Calculated properties

| Formula | Symmetry | System | Method | Remark | Result | experiment |
|---|---|---|---|---|---|---|
| ZnCd5SSe5 | R3 | (0001) plane strained biaxially by -0.5% | PET-OMAD-S (machine-learned potential) | - | E_strain 0.395 meV atom⁻¹; ⟨σ_∥⟩ (tension positive) -0.460 GPa | - |
| Co3Si | Fm-3m | - | BLYP | - | magnetization M 0.93 μB/atom | - |
| CdZr4Sc | Cmmm | - | HSEsol | doubtful: it relaxed to a cell whose proportions differ from the given one's by over 8%; without LO-TO splitting | top zone-centre optical mode 214 cm-1 | - |
| SrCO3 | Imm2 | - | DFT (PBEsol) | - | ε(0) 7.8 | SrCO3 (strontianite): static permittivity = 8.85 (at 167 kHz) |
| CuAuHg2 | P4/mmm | - | rev-vdW-DF2 | - | average DOS within approximately ±0.4 eV of the Fermi level 0.305 states/eV per atom; maximum phonon frequency at Γ (simulation cell) 152.3 cm-1 | - |
| Ti3HfSi2C6 | P3m1 | biaxially strained by +1.5% in the (0001) plane, cell otherwise fixed | DFT (r2SCAN) | doubtful | average high-frequency dielectric constant 13.24; directionally averaged long-wavelength refractive index 3.639 | - |
| IrZn2Ge | P63/mmc | - | DFT (PBEsol) | - | formation energy from the elements -0.24 eV atom⁻¹ | - |
| Au2LiNaF8 | C2/m | (001) plane strained biaxially by +2.4% | DFT (r2SCAN) | - | E_strain 3.564 meV atom⁻¹; ⟨σ_∥⟩ (tension positive) 1.603 GPa | - |
| TlCs3F4 | R3m | biaxially strained by +2% in the (0001) plane, cell otherwise fixed | RS-DDH | - | theoretical band gap E_g 6.97 eV | - |
| AgRb5O2Te | P4/mmm | - | DFT (PBEsol) | without LO-TO splitting | top zone-centre optical mode 526 cm-1 | - |
| PtPdS2 | Pmmm | - | hybrid DFT (HSE06) | doubtful: it includes the strain energy of another functional's geometry | formation energy from the elements -0.60 eV atom⁻¹ | - |
| Rh2Ti | Cmmm | - | GAM | - | average DOS within approximately ±0.2 eV of the Fermi level 0.761 states/eV per atom | - |